According to HSE06, monoclinic Ba3WO6 (No. 12) has a theoretical band gap of 4.0 eV.
According to r2SCAN, KTc(SO4)2 (R-3) has a theoretical band gap of 0.7 eV.
At the HSE06 level, KTiVBr6 (C2/c) shows a theoretical band gap of 2.2 eV.
According to r2SCAN, Cu2Ge (P4/nmm) has a theoretical band gap of 0.0 eV.